[DFT (LDA)] Rb6Zn3PTe5 [P-1], close pair (remark: doubtful: it includes the strain energy of another functional's geometry): E_int of the pair (< 0 for attraction) = -0.650 eV
[r²SCAN+rVV10] tetragonal CuNiPd₆ [P4/mmm], substitutional Fe impurity at the Ni site, 1 of 4 replaced: N(E) within ~0.4 eV of EF = 0.999 states/eV per atom, spin polarization near the Fermi level = -35.43 %, cell spin magnetic moment = 12.75 μB, largest local spin magnetic moment μ_spin = 3.589 μB
[MS1] tetragonal CrMo₈ [I4/mmm]: N(E) within ~0.2 eV of EF = 0.569 states/eV per atom
[DFT-HSE06] tetragonal Ag₈Ni [I4/mmm], neutral O interstitial defect, 27 atoms/cell: cell spin magnetic moment = 1.26 μB, largest local spin magnetic moment μ_spin = 0.875 μB